Calculated properties

Q: What does DFT-LDA give for cubic CsPbCl3 (Pm-3m)?
A: The hole conductivity effective mass (directional harmonic mean) is 0.122 m₀.

Q: What does HSE06 hybrid DFT give for monoclinic AgAlSnS4 (C2)?
A: The cell volume per atom is 24.3 A^3/atom.

Q: What does r2SCAN-L give for cubic Rb2MnFeC6N6 (Fm-3m) (+0.5% uniaxial deformation along [111])?
A: The calculated electronic band gap is 0.00 eV.

Task: estimate the LMBJ result for orthorhombic CrRuP (Pnma) (under an applied pressure of 2.5 GPa).
Answer: magnetic moment per atom 0.00 μ_B/atom